Computed values

BaCaSi in Pnma, (010) surface, 12.5 Å film
functional: BLYP
electron affinity: 2.26 eV

LaAu$_{2}$Ag$_{2}$(100) surface in #139, 8.0-Å-thick slab
functional: HISS
work function: 3.44 eV

BiTaO4 in P-1, Ru substituting for Ta (site 1 of 2), 1 in 4
functional: rSCAN
net spin moment of the cell: 3 μB

Mn$_{2}$Ga$_{2}$Si, (0001)-oriented film, approximately 10 Å thick, indexed in the ordered unit cell, with Al on the outermost Ga sites
functional: HSEsol
density of states within about 0.2 eV of the Fermi level: 0.347 states/eV per atom
spin polarisation near the Fermi level: -54.69 %
largest spin moment on one atom: 3.661 μB

ZrAuGa(001) surface in #62, 11.8-Å-thick slab
functional: HSE06 hybrid DFT
density of states within about 0.2 eV of the Fermi level: 0.630 states/eV per atom

ZrNb$_{3}$Ta$_{2}$Au$_{4}$ in #38
functional: HSE12
density of states within about 0.4 eV of the Fermi level: 0.477 states/eV per atom
energy of mixing from Nb2TaAu2 and Zr2TaAu2 in the I4/mmm structure: 0.394 meV/atom

Sc$_{4}$SbP$_{2}$S in #65
functional: PET-MAD-S 1.6 (machine-learned potential)
transverse speed of sound in a polycrystal: 3.874 km/s
elastic Debye temperature: 468.7 K

LiGaPb2O6 in P-31m, (10-10) surface, 9.3 Å film
functional: HSEsol
electron affinity: 5.79 eV

B$_{6}$PAs$_{3}$Sb$_{2}$ in #156, point defect $\mathrm{V_{P}}$ (q = 0), 48-atom host supercell, chemical potentials taken from the elemental phases
functional: HSE06 hybrid DFT
remark: doubtful: it includes the strain energy of another functional's geometry
formation energy: 3.90 eV

Ti$_{4}$As$_{3}$ in #220
functional: r2SCAN meta-GGA
density of states within about 0.4 eV of the Fermi level: 0.765 states/eV per atom

Ba$_{6}$PtS$_{5}$ in #12, point defect $\mathrm{P_{S}}$ (site 3 of 3), site fraction 1/15
functional: r2SCAN meta-GGA
net spin moment of the cell: 1 μB

LaCu$_{3}$Ga$_{4}$ in #123, point defect $\mathrm{V_{Ga}}$ (q = 0), 32-atom host supercell, chemical potentials taken from the elemental phases
functional: r2SCAN meta-GGA
formation energy: 1.63 eV

zinc bromide (ZnBr$_{2}$) in #122, (110) facet, 6.1-Å-thick slab
functional: r2SCAN meta-GGA
surface energy: 0.23 J/m²

CrAl$_{12}$ in #204
functional: HSE06 hybrid DFT
calculated band gap: 0.00 eV

La$_{2}$Co$_{5}$IrRh$_{4}$ in #12
functional: PBEsol+DMFT
largest lasting moment of a d shell in the paramagnet: 1.216 μB
largest instantaneous moment of a d shell: 1.762 μB
mass enhancement of the quasiparticles: 2.113

Mo$_{7}$RuN$_{8}$ in #156, point defect $\mathrm{F_{N}}$ (site 4 of 4), site fraction 1/16
functional: r2SCAN meta-GGA
substitution energy: 0.32 eV

Cs$_{3}$Li$_{3}$As$_{2}$ in #166, point defect $\mathrm{V_{Li}}$ (q = 0), supercell size: 32 atoms
functional: r2SCAN meta-GGA
mean outward shift of the defect site's first shell of neighbours: 0.175 Å
largest shift of a host atom: 0.177 Å

HfZr$_{2}$N(010) surface in #71, 6.6-Å-thick slab
functional: r2SCAN meta-GGA
mean distance to the nearest neighbour: 2.218 Å
distance between the film's outermost nuclei: 4.652 Å
shortest distance between two atoms: 2.061 Å

Ag2ZnCl4 in I-4
functional: r2SCAN meta-GGA
calculated widest gap near the Fermi level: 2.682 eV
calculated gap between filled and empty levels: 2.682 eV

Nb$_{6}$C$_{3}$N in #146, point defect $\mathrm{V_{Nb}}$ (q = 0) (site 1 of 2), supercell size: 40 atoms
functional: DFT-LDA
density of states within about 0.4 eV of the Fermi level: 0.460 states/eV per atom

Pd$_{6}$InSb in #139
functional: r2SCAN meta-GGA
volume: 16.3 Å³ per atom

MgNi in #194, point defect $\mathrm{V_{Ni}}$ (q = 0), supercell size: 36 atoms
functional: DFT-LDA
density of states within about 0.4 eV of the Fermi level: 0.719 states/eV per atom

MgCdIn$_{4}$O$_{8}$ in #160, point defect $\mathrm{In_{i}}$ (q = 0), supercell size: 28 atoms
functional: r2SCAN meta-GGA
largest shift of a host atom: 1.590 Å

NaAlSe$_{2}$(110) surface in #122, 11.7-Å-thick slab
functional: PBEsol+D3
calculated smallest direct gap: 2.814 eV

Ba3Sc2BiO9 in P-3m1
functional: HSE06 hybrid DFT
density of states within about 0.4 eV of the Fermi level: 0.472 states/eV per atom

AgAlO2 in P63/mmc, S substituting for O, 6.25% S
functional: HSE06 hybrid DFT
calculated widest gap near the Fermi level: 2.797 eV
calculated gap between filled and empty levels: 2.797 eV
measured: undoped AgAlO2 (β, cristobalite type): band gap 2.95 eV

Ca$_{2}$Pd$_{3}$Pt$_{3}$Al$_{4}$ in #65
functional: HSE06 hybrid DFT
calculated band gap: 0.00 eV

Ag$_{2}$In in #62, point defect $\mathrm{C_{i}}$ (q = 0), supercell size: 24 atoms, chemical potential limit: Ag-rich
functional: r2SCAN+D3(BJ)-ATM
formation energy: 3.58 eV

FeCo$_{2}$Pt(100) surface in #119, 5.4-Å-thick slab
functional: HISS
remark: doubtful: it includes the strain energy of another functional's geometry
surface energy: 1.48 J/m²

Sr$_{5}$SnS$_{6}$ in #12
functional: HSE06 hybrid DFT
formation energy: -1.97 eV per atom

YLuS3 in Cmcm, neutral He interstitial, 30-atom cell
functional: DFT (PBEsol)
calculated widest gap near the Fermi level: 0.572 eV
calculated gap between filled and empty levels: 0.572 eV

Cr$_{2}$Rh$_{3}$Pt$_{4}$(001) surface in #12, 22.9-Å-thick slab
functional: r2SCAN meta-GGA
remark: not the ground state; doubtful
mean distance to the nearest neighbour: 2.670 Å
distance between the film's outermost nuclei: 22.13 Å
shortest distance between two atoms: 2.605 Å